- V6NiSi (Pm-3), 1 + 1 superlattice: rSCAN (remark: doubtful) electronic DOS in a window of about ±0.4 eV centered on the Fermi energy 1.096 states/eV per atom, spin polarization ratio near the Fermi energy 13.31 %
- rhombohedral SnSi (R-3m, #166): DFT (PBEsol) electronic DOS in a window of about ±0.4 eV centered on the Fermi energy 0.227 states/eV per atom
- orthorhombic PdPtGeSi (Pmc21, #26), (1,1) superlattice: TPSS electronic DOS in a window of about ±0.4 eV centered on the Fermi energy 0.257 states/eV per atom
- rhombohedral AlGaCO (R3m, #160), (2,2) superlattice: DFT (PBEsol) (remark: doubtful) electronic DOS in a window of about ±0.4 eV centered on the Fermi energy 0.104 states/eV per atom
- Fe3Ni (P4/mmm): WC electronic DOS in a window of about ±0.4 eV centered on the Fermi energy 1.120 states/eV per atom, spin polarization ratio near the Fermi energy -43.81 %, max. atomic spin moment m_s 2.602 μB
- tetragonal ZrTiN2 (P4/mmm, #123), (1,1) superlattice: DFT (PBEsol) electronic DOS in a window of about ±0.4 eV centered on the Fermi energy 0.409 states/eV per atom
- Ru2SiP (Pmc21): DFT (PBE) electronic DOS in a window of about ±0.4 eV centered on the Fermi energy 0.410 states/eV per atom
- NbWAlC (P63mc): RPBE electronic DOS in a window of about ±0.4 eV centered on the Fermi energy 0.423 states/eV per atom